DFT results

* single adatom of Ru at a step of type A (square microfacet) on Zn(0001): r2SCAN+rVV10 (remark: the adatom is metastable, as it's lower once it enters or rearranges the surface; the adatom is partly embedded, or the surface buckles under it; probably depends on the cell's size) distance to the nearest Zn atom (at the step's foot) 2.33 Å, Bader charge (at the step's foot) -0.48 e, magnitude of its Hirshfeld spin moment (at the step's foot) 0.45 μB